{"formula": "amorphous Ga-Zn-O with Ga:Zn = 1:2", "case": "O atom (bonded to 4 Zn; 3.35 Å from the defect) at an O vacancy holding one H (charge +1; as H on metal; the missing O was bonded to 3 Ga; nearest metals Ga at 1.8 Å, Ga at 1.9 Å, Ga at 2.5 Å, Zn at 3.4 Å and Zn at 3.6 Å)", "xc": "r2SCAN", "remark": "such values missed their lab check; a learned potential made the glass; includes a lasting rearrangement of the glass; the sign means little, as η is near 1", "¹⁷O quadrupolar coupling constant C_Q [MHz]": -1.90, "η (EFG)": 0.95}
{"formula": "anosovite-type N5Ta3", "case": "phosphorus replacing nitrogen, occupying 8f with 4 Ta neighbours at an average 2.12 Å", "xc": "G0W0 from r²SCAN + r²SCAN relaxation energies", "remark": "not converged with the cell's size; not checked against measurements", "E(4+/2+) - E_VBM [eV]": 1.61}
{"formula": "CH2CH2OH/Ru(0001) precovered with hfac at a density of 1.3 nm⁻²", "case": "1.59 nm² cell, hfac: hexafluoroacetylacetonate", "xc": "RPBE//rev-vdW-DF2", "remark": "the same calculation in rev-vdW-DF2 missed its lab check on clean surfaces; the clean surface's cell may differ in width", "ΔE_ads relative to the clean surface (positive = weaker adsorption) [eV]": -0.22}
{"formula": "amorphous In-Ga oxide (In:Ga = 3:1)", "case": "O atom (bonded to 2 In and 1 Ga; 3.73 Å from the defect) at two interstitial H from a split H2 (charge 0; as one H on metal and a hydroxyl; the metals nearest to either H are In at 1.9 Å, In at 2.4 Å, Ga at 2.4 Å, In at 2.5 Å and In at 2.9 Å)", "xc": "HSE06 on r²SCAN geometries", "remark": "such values missed their lab check; a learned potential made the glass", "¹⁷O quadrupolar coupling constant C_Q [MHz]": 4.69}
{"formula": "bare InP(110)", "case": "surface P atom (bonded to 3 In, and to Al of the adsorbate; 0.1 Å below the adsorbate-free surface's top heavy atom; one of 2 alike) beside the adsorbed product of the step AlMe3 → AlMe2* + Me*, coverage 0.68 per nm²", "xc": "PBEsol ΔSCF on r²SCAN+rVV10 geometries", "remark": "its lab check passed, but had no case like this; the product may have lower forms", "P 2p3/2 binding energy (referenced to the vacuum level of the adsorbate-free surface, calibrated to one measured line) [eV]": 133.47, "XPS chemical shift of P 2p3/2 from the substrate component [eV]": -0.04}
{"formula": "reaction Rh(CH2CHCH2)(CO)2* → Rh(CO)2* + CH2CHCH2* on Si-terminated MnP-type RhSi(011) (axes b < a < c) precovered with 3.8 CH2CHCH2 per nm²", "case": "A = 1.58 nm²", "xc": "RPBE//rev-vdW-DF2", "remark": "the layer has a lower arrangement that the search missed; the saddle has no imaginary mode on a rigid slab; the surface itself rearranges; the reactant is unbound in this method, so this means little", "activation energy from the adsorbed reactant [eV]": 0.01}
{"formula": "Si(100)-(2×1), with one H on each dimer atom", "case": "band of the symmetric B-H stretch of BH2 bonded to B (one mode per cell) at the reacting site after the step Si-H* + B2H6 → Si-B2H5* + H2, 1.2 nm² cell", "xc": "r²SCAN+rVV10", "remark": "the product may have lower forms", "harmonic frequency [cm-1]": 2578, "anharmonic frequency (Morse estimate) [cm-1]": 2478, "harmonic freq. (deuterated, H → D) [cm-1]": 1866}
{"formula": "HF attack on a Ge(OH)3-OSiH3 cluster representing oxidized SiGe with Ge–O bond rupture in aqueous medium", "case": "1 M etchant, no further explicit water, associative path", "xc": "PBE0-D3(BJ)/SMD//B3LYP-D4", "remark": "this method missed its lab check", "Gibbs free energy change from the separated reactants to the product complex at 25 °C [kJ mol⁻¹]": 3.2}
{"formula": "hydroxylated bixbyite In2O3(111) with 3.4×10¹⁴ cm⁻² bridging OH groups", "case": "reaction O-H* + InI3 → O-InI2* + HI (first ligand exchange), surface supercell of 1.78 nm²", "xc": "HSE06-D3(BJ)//r²SCAN+rVV10", "remark": "not checked against measurements", "adsorption energy prior to reaction, negative for binding [eV]": -2.83, "energy of the separated products relative to the separated reactants [eV]": -0.51, "reaction energy from separated reactants to separated products, best site found [eV]": -0.61}
{"formula": "GaAs (F-43m) with Ca on 3.12% of the Ga sites (6.9×10²⁰ cm⁻³)", "case": "periodic array of neutral dopants, at the undoped r2SCAN lattice, no spin-orbit coupling", "xc": "r2SCAN", "remark": "the same calculation in HSE06 missed its lab check", "doping-induced increase in optical bandgap [eV]": 0.341}
{"formula": "gas-phase ion-pair formation e⁻ + TaO(OH)(OtBu)2 → TaO(OtBu)2⁺ + OH⁻ + e⁻", "xc": "r²SCAN-D4//ωB97X-D3(BJ)", "remark": "not checked against measurements", "thermochemical threshold E_th(0 K) [eV]": 10.64}
{"formula": "Ni", "sg": "#225", "case": "freestanding 0.73-nm-thick (110)-oriented thin film, 6-layer slab", "xc": "PBEsol", "relaxed interlayer distance between layers 1 and 2 from the top [angstrom]": 1.104, "relaxed interlayer distance between layers 2 and 3 from the top [angstrom]": 1.247, "relaxed interlayer distance between layers 3 and 4 from the top [angstrom]": 1.223}
{"formula": "MnCl2(10-14) facet", "case": "reaction Mn(SCH3)2* → Mn vacancy + Mn(SCH3)2(g) at a top Mn atom (originally bonded to 5 Cl), cell area 1.58 nm²", "xc": "rev-vdW-DF2//r²SCAN+rVV10", "remark": "not checked against measurements", "etch product desorption energy [eV]": 3.03}
{"formula": "WO2F2(ads) → WO2F(ads) + F(ads) on WSi2(112) (tetragonal, Si termination, O precoverage 4.8 nm⁻²)", "case": "A = 1.24 nm²", "xc": "harmonic transition-state theory on rev-vdW-DF2", "remark": "this method missed its lab check on clean surfaces' barriers; the surface itself rearranges; the barrier may be too high, as the path starts above the reactants' lowest state; the saddle has no imaginary mode on a rigid slab", "log10 of the forward rate coefficient in s⁻¹ at 200 °C": 8.3, "log10 of the forward rate coefficient in s⁻¹ at 300 °C": 9.1, "log10 of the forward rate coefficient in s⁻¹ at 400 °C": 9.6, "log10 k_b (s⁻¹ per site, unit coverages) at 300 °C": 4.6}
{"formula": "reaction Co(CH3CH(CH2)CH3)(tmeda)Cl* + H* → Co(tmeda)Cl* + CH3CH(CH3)CH3* on Al/Co-terminated CoAl(110)", "case": "tmeda: tetramethylethylenediamine", "xc": "harmonic transition-state theory on optB88-vdW//rev-vdW-DF2", "remark": "the same calculation in rev-vdW-DF2 missed its lab check on barriers; a bond is so stretched that an adsorbate may be little more than its pieces; the program warned about an electronic state; the barrier may be far too high, as the path may not begin at the reactant's lowest pose; the path may not begin at the reactant's pose", "log10 of the forward rate constant in site⁻¹ s⁻¹ at 200 °C and unit coverages": 2.8, "log10 of the forward rate constant in site⁻¹ s⁻¹ at 300 °C and unit coverages": 4.7, "log10 of the forward rate constant in site⁻¹ s⁻¹ at 400 °C and unit coverages": 5.9}
{"formula": "β-Si3N4(0001) surface with 6.0 Cl atoms and 6.0 NH groups per nm²", "case": "etch step (*N)2(*NH)SiCl + H2O(g) → (*N)2SiCl(OH)···*NH2 (H2O adding across the Si-N back bond (to *NH)), in-plane cell area of 1.50 nm²", "xc": "HSE06-D3(BJ)//r²SCAN+rVV10 with a CCSD(T) cluster correction", "remark": "r2SCAN+rVV10 missed its lab check on barriers", "E_act (adsorbed reactants → TS) [eV]": 1.92, "ΔE‡ measured from the separated reactants [eV]": 1.77}